Calculated properties

1. monoclinic ordered AgTe0.5S1.5(010) in Cc, outermost layer S, subsurface Ag, from the bulk band edges: DFT (r2SCAN) EA 4.49 eV
2. monoclinic C10H14N2O8P2Zn2(10-1) in P2_1/c, outermost layer a half layer of H, subsurface HO (out of HO2), HP, CH, CO2, H, ZnN, C, C, C, C, C, C, ZnN, H, CO2, CH, H, HP, HO2 and 2 H, from the bulk band edges: hybrid DFT (HSE06) EA 3.31 eV